Computed values

We ran r²SCAN+U on the (10-11) surface of calcite-type FeBO3 [R-3c] (ending in half a plane of Fe over O, from the bulk band edges) and found that its ionization potential is 8.0 eV.
When a SrCaSe₂(101̄4) slab [R3̄m] (outermost layer SrCaSe₂, subsurface SrCaSe₂, from the bulk band edges) is calculated with r²SCAN+rVV10, the ionization potential is 4.8 eV.